DFT results

compound & space group & system & method & result & experimental value \\
\hline
Na8Cu4Ti3SnO16 & P-1 & - & derived from displacements and Berry phases for the dielectric response (r²SCAN+U) & ω$_{min}$ of the polar optical modes 123 cm^-1 & - \\
epsilon-Bi$_2$O$_3$ & - & - & r²SCAN+rVV10 & enthalpy of formation -1.33 eV atom⁻¹ & Bi2O3 (P21/c): formation enthalpy -1.2 eV/atom (298 K) \\
Ti$_7$Pd$_9$Sb$_9$ & P$\bar{4}$n2 & - & r2SCAN & majority-minus-minority spin polarisation of the current 0.00 %; smallest principal plasma frequency 0.78 eV; plasma frequency maximized over polarization directions 1.20 eV; resistivity–MFP product 76.5 10⁻¹⁶ Ω m²; product of bulk resistivity and mean free path along the most favourable axis 48.9 10⁻¹⁶ Ω m²; ρ × λ (worst-case axis) 106.6 10⁻¹⁶ Ω m² & - \\
TaW2B & Cmcm & (010) surface & r2SCAN & surface energy σ 3.50 J/m2 & - \\
Li$_7$MgCu$_4$Ge$_4$ & P$\bar{4}$3m & - & r²SCAN+rVV10 & reflectivity difference ΔR between polarisations at λ = 633 nm 0 points; CIELAB a* − b* 75 & - \\
Ta$_4$GeC$_3$ (0001) & P6$_3$/mmc & - & r²SCAN+rVV10 & work function φ 5.22 eV & - \\
InV$_3$O$_9$ & P2$_1$/m & temperature: 300 & HSE06 & phonon thermal conductivity in the direction of highest conductivity at room temperature from HSE06 Boltzmann transport calculations 7.35 W/(m·K); mean phonon thermal conductivity κ$_{ph}$ at room temperature for isotopically pure material (Boltzmann transport, HSE06) 4.52 W/(m·K); relative contribution of four-phonon processes to the scattering of heat-carrying modes at room temperature, from the Boltzmann transport equation with HSE06 11.1 %; mean free path above which phonons carry half of the heat at room temperature (Boltzmann transport, HSE06) 14.2 nm; lattice contribution to the a-axis thermal conductivity at room temperature (HSE06 + BTE) 2.99 W/(m·K); phononic thermal conductivity κ$_{ph}$ parallel to the crystallographic b axis at room temperature from the BTE at the HSE06 level 7.35 W/(m·K) & - \\
PtPSCl & Pc & - & r2SCAN & magnetic moment 0.00 μB per atom & - \\
Sr$_9$O$_7$ & P$\bar{6}$m2 & spin-orbit: if heavy & r2SCAN & phonon-limited resistivity along the most conductive direction at room temperature 45.47 μΩ cm; maximum-to-minimum directional resistivity ratio 51.38; phonon-limited resistivity at 77 K from the Ziman formula (r2SCAN, including any spin-orbit correction) 10.02 μΩ cm; relative increase in electron-phonon resistivity with temperature at room temperature in r²SCAN (spin-orbit correction included, if any) 0.375 % per K; τ$_{Drude}$ (300 K, r2SCAN, SOC-corrected where applicable) 31.6 fs; Drude plasma energy at the r2SCAN level, with any correction for the spin-orbit interaction 1.51 eV & - \\
FeAlN$_2$ & P$\bar{4}$m2 & - & r2SCAN & V/N 10.8 Å³/atom & - \\
Ca$_2$ScIn$_2$GaO$_8$ & Cm & - & HSE06 & calculated E$_g$^dir 3.27 eV; crystal density 4.92 g/cm3; formation energy ΔE$_{cp}$ relative to the most competing phases 111 meV atom⁻¹ & - \\
Al$_2$HfTi$_2$O$_9$ & R$\bar{3}$c & - & r2SCAN & crystal density 5.56 g/cm3; formation energy ΔE$_{cp}$ relative to the most competing phases 68 meV atom⁻¹; atomization energy per atom 6.82 eV atom⁻¹ & - \\